DFT results

Sc<sub>2</sub>MgGeO<sub>6</sub> (P-6m2) was studied in rigid-ion Morse (force field), where its atomic volume equals 12 A^3/atom.